Computed values

monoclinic YScAl4N6 (space group Cm), -1.5% biaxial strain parallel to (001) by r²SCAN → volume 10 Å³/atom
rhombohedral SnSi6C7 (space group R3m) by LDA → theoretical smallest direct gap 2.324 eV
tetragonal Fe2Co3Au3 (space group P-4m2) by GGA-PBE → density 13.15 g/cm³, mean distance to the nearest neighbour 2.622 Å, lattice constant a 3.815 Å, lattice constant c 7.627 Å, mean distance from the Au site to its 12 nearest neighbours 2.719 Å
cubic Ni7Au (space group Fm-3m), shear strain of +1.5% between the [110] and [001] directions by GGA-PBEsol → density of states within about 0.2 eV of the Fermi level 1.678 states/eV per atom, spin polarisation near the Fermi level -80.35 %, largest spin moment on one atom 0.702 μB, energy relative to the unstrained cell 1.010 meV/atom, shear stress 1.931 GPa